Relaxed structures from a DFT study of one Pb atom on free-standing monolayer 1T-TiS2 with two S vacancies, one in each face and as close as they can be

They can include metastable forms and reference structures, such as a clean host or a free molecule. Learned potentials proposed many of the starting structures, and made any amorphous part.

A slab (PbS30Ti16, net moment 2 μB), relaxed in r2SCAN+rVV10:
47
Lattice="13.645 0 0 -6.8225 11.8169 0 0 0 17" pbc="T T F"
S 4.362 2.515 6.606
S 10.988 2.529 6.599
S 2.611 5.413 6.642
S 9.333 5.384 6.649
S -2.557 8.35 6.649
S 7.69 8.253 6.595
S -0.829 11.375 6.639
S 0.832 2.392 6.65
S 7.676 2.479 6.705
S -0.871 5.428 6.653
S 5.992 5.399 6.704
S 0.843 8.368 6.672
S 4.26 8.422 6.742
S -4.337 11.344 6.651
S 2.602 11.302 6.741
Ti 2.757 1.596 7.886
Ti -0.973 1.863 7.966
Ti 0.892 4.501 8.021
Ti -0.872 7.381 8.041
Ti -5.702 10.039 7.965
Ti -2.484 10.344 8.016
Ti 6.035 1.486 8.145
Ti 9.342 1.513 8.083
Ti 4.303 4.492 8.144
Ti 11.011 4.541 8.08
Ti 2.481 7.291 8.083
Ti 5.974 7.332 8.078
Ti 9.434 7.264 8.08
Ti 0.728 10.326 8.081
Ti 7.663 4.427 8.185
Ti 3.942 10.158 8.26
S 6.048 9.53 9.344
S 4.176 0.507 9.439
S 11.27 0.483 9.35
S 2.527 3.369 9.437
S 7.67 0.49 9.528
S 9.388 3.437 9.53
S -0.837 3.479 9.509
S -2.538 6.416 9.539
S 0.817 6.378 9.503
S 4.256 6.407 9.53
S 7.668 6.413 9.528
S -0.895 9.344 9.502
S -4.229 9.353 9.505
S 5.959 3.443 9.559
S 2.424 9.282 9.621
Pb 0.183 0.121 10.405

A slab (PbS30Ti16, net moment 2 μB), relaxed in r2SCAN+rVV10:
47
Lattice="13.645 0 0 -6.8225 11.8169 0 0 0 17" pbc="T T F"
S 4.401 2.55 6.543
S 0.744 2.412 6.64
S -4.371 11.286 6.636
S 7.713 2.488 6.736
S 11.015 2.533 6.686
S -0.907 5.442 6.692
S 2.587 5.411 6.661
S 6.008 5.447 6.734
S 9.329 5.396 6.714
S -2.573 8.337 6.684
S 7.693 8.292 6.676
S 0.825 8.373 6.697
S -0.853 11.375 6.651
S 4.245 8.423 6.761
S 2.583 11.31 6.763
Ti 2.69 1.578 7.688
Ti 0.853 4.532 8.027
Ti -2.496 10.322 8.021
Ti 6.014 1.534 8.093
Ti -0.99 1.86 8.091
Ti 4.327 4.486 8.095
Ti 2.478 7.3 8.102
Ti -0.878 7.402 8.091
Ti -5.727 10.052 8.079
Ti 0.722 10.343 8.092
Ti 9.344 1.472 8.164
Ti 7.677 4.449 8.223
Ti 11.005 4.548 8.155
Ti 9.417 7.281 8.153
Ti 5.935 7.383 8.155
Ti 3.955 10.175 8.292
S 4.126 0.53 9.411
S 11.273 0.473 9.374
S 2.503 3.336 9.413
S 6.03 9.559 9.368
S 7.634 0.503 9.539
S 0.814 6.386 9.529
S 4.236 6.393 9.542
S -0.903 9.365 9.526
S 5.924 3.441 9.551
S 9.369 3.445 9.586
S -0.835 3.521 9.58
S -2.542 6.434 9.6
S 7.65 6.419 9.586
S 2.416 9.295 9.636
S -4.211 9.366 9.573
Pb 1.581 0.912 10.457
